formula & space group & functional & result \\
\hline
HfZr2Pd2 & P4/mbm & r²SCAN & magnitude of e²qQ/h at the Zr site 7.21 MHz; highest nuclear quadrupole resonance frequency of zirconium 2.14 MHz; zz component of the Pd electric-field-gradient tensor in its principal axis system 13.6 ×10²¹ V/m²; EFG asymmetry parameter η at the Pd site 0.06; magnitude of e²qQ/h at the Pd site 217 MHz; highest nuclear quadrupole resonance frequency of palladium 65.0 MHz \\
LuAg(CO3)2 & C2/c & r²SCAN & E_form -1.9 eV atom⁻¹ \\
La3Au3Zn & C2/m & r²SCAN & cell volume per atom 26 Å^3/atom \\
Co2AlB2 & P4/mbm & r²SCAN & first-neighbor distance r(B–B) 1.79 Å; shortest Co–B distance 2.15 Å; shortest Al–B distance 2.31 Å \\
SrVGe3 & P63/mmc & r²SCAN & cell volume per atom 20 Å^3/atom \\
Pa2MgIr2 & P4/mbm & r²SCAN & ε_2^inter(0.5 eV) 95; ε_2^inter(0.75 eV) 59; ε_2^inter(1 eV) 42; ε_2^inter(1.25 eV) 36; ε_2^inter(1.5 eV) 29; ε_2^inter(2 eV) 24 \\
CsPuHBr6 & P1 & HSE & calculated band gap 2.0 eV \\
Hf2PdSb3 & P-4m2 & r²SCAN & shortest Pd–Sb distance 2.78 Å; shortest Hf–Sb distance 2.96 Å \\